Formula & Symmetry & Case & Method & Remark & CBM effective mass [m_0] & experimental value \\
\hline
K2SnF6 & P-3 & - & optB88-vdW & - & 0.78 & - \\
MgZnGa4O8 & F-43m & - & DFT-PBEsol & - & 0.24 & - \\
MgZn2O3 & Imm2 & - & DFT (LDA) & - & 0.24 & - \\
TiO2 & P42/nmc & at p = 16 GPa & GFN1-xTB (tight binding) & doubtful: it relaxed to a cell whose proportions differ from the given one's by over 8% & 2.71 & TiO2 (anatase, I41/amd) at ambient pressure: electron mass = 1 m_e (approximate) \\
LaLuTaNbO8 & P2 & +2% (010) biaxial strain & LAK & - & 2.89 & - \\
Sn3S2Se4 & P-3m1 & - & rev-vdW-DF2 & - & 0.31 & - \\
LiInHf2O6 & Pmm2 & at 3 GPa & rev-vdW-DF2 & - & 0.51 & - \\
ordered Cd0.5Zn0.5C2N2S2 & I-4 & - & DFT-PBEsol & - & 2.48 & - \\
InLi7O4 & C2/m & - & DFT-PBE & - & 0.64 & - \\
ScBN2 & Pna21 & - & DFT (LDA) & - & 0.90 & - \\
ordered Cd0.2Hg0.2Zn0.6Te & Cm & - & DFT-PBEsol & - & 0.05 & - \\
ordered Sn0.125Si0.875C & Pm & - & DFT (LDA) & - & 0.36 & - \\
CaCdAsBr & Pmm2 & - & DFT (LDA) & - & 0.24 & - \\
NaLuTi2O6 & Amm2 & at p = 7.5 GPa & AM05 & doubtful: the k-points may have missed a band edge, or a crossing of bands & 1.37 & - \\
InGa3P2As2 & Pmm2 & -0.5% biaxial strain in the (001) plane & BLYP & - & 0.05 & - \\
NaSr2O6Br & Fm-3m & - & DFT-PBE & - & 0.48 & - \\